{"compound": "near-interface V_Si in a SiO2/Si0.75Ge0.25(110) stack (Si0.75Ge0.25 strained to Si)", "system": "in the Si0.75Ge0.25, 0.8 Å away from interface 1, site bonded to 1 oxygen and 3 silicon atoms", "method": "HSE06", "remark": "one site in one model; one charge is only metastable; includes a wider rearrangement of the stack; this method missed its lab check", "vertical CTL from q = -2 to q = -1 with respect to the Si0.75Ge0.25 VBM [eV]": 0.77, "relaxation energy after the vertical transition from charge -2 to -1 [eV]": 0.42, "total mass-weighted displacement, -1/-2 [amu^½ Å]": 2.8}
{"compound": "ZnS", "space_group": "F-43m, #216", "system": "Li replacing Zn at a full screw dislocation, Burgers vector 1/2⟨110⟩, line along ⟨110⟩, core structure: shuffle set, in the middle of a six-membered ring, one defect per 15.2 Å of line", "method": "r2SCAN", "remark": "this method missed its lab check in Si", "defect–dislocation binding energy at EF = EV + 0.12 eV, positive for attraction [eV]": 0.50, "defect–dislocation binding energy at EF = EV + 2.52 eV, positive for attraction [eV]": 0.47}